PbCsSb (space group P6₃mc) / DFT-HSE06 (remark: doubtful: the step to a band edge, which was taken from another method's bands, may not hold here) / calculated smallest direct gap: 0.784 eV